Within DFT (r2SCAN), yttrium rhodium antimonide (YRh5Sb2) (Immm, No. 71) is found to have a R(450 nm) of 52 %, a R(550 nm) of 63 %, a R(633 nm) of 62 % and a R(650 nm) of 61 %.

Within DFT (r2SCAN), intermetallic Y3Rh4 (R-3, No. 148) is found to have a R(450 nm) of 43 %, a R(550 nm) of 50 %, a R(633 nm) of 52 % and a R(650 nm) of 53 %.

Within r2SCAN+rVV10, GeTeSe (Pmm2) is found to have a R(450 nm) of 31 %, a R(550 nm) of 31 %, a R(633 nm) of 32 % and a R(650 nm) of 31 %.

Within DFT (r2SCAN), intermetallic Mg5Ir4Sn (C2/m, No. 12) is found to have a R(450 nm) of 49 %, a R(550 nm) of 55 %, a R(633 nm) of 61 % and a R(650 nm) of 62 %.